First-principles data

* CuMoO4-III (P-1), Cu 2p core level, reference: copper, in space group 225: DFT-r2SCAN (remark: Divalent Cu's line probably comes out about 2 eV too low, so even the shift's sign may be wrong) BE relative to the VBM 930.74 eV, core-level ΔE$_{b}$ -1.96 eV, final-state contribution to the CLS -1.27 eV
* Cu2 La2 O5 (Pbam), Cu 2p photoelectron line, reference: copper, in space group 225: DFT-r2SCAN (remark: Divalent Cu's line probably comes out about 2 eV too low, so even the shift's sign may be wrong) BE relative to the VBM 931.50 eV, core-level ΔE$_{b}$ -1.20 eV, final-state contribution to the CLS -0.98 eV
* Ba1 Mn2 O14 P4 (P-1), Mn 2p photoelectron line, reference: ferromagnetic MnP, in space group 62: DFT-r2SCAN BE relative to the VBM 639.48 eV, core-level ΔE$_{b}$ 0.78 eV, final-state contribution to the CLS 0.98 eV
* CrAsO$_{4}$ (chromium arsenate) (Pnma), Cr 2p photoelectron line, reference: chromium, in space group 229: DFT-r2SCAN BE relative to the VBM 574.70 eV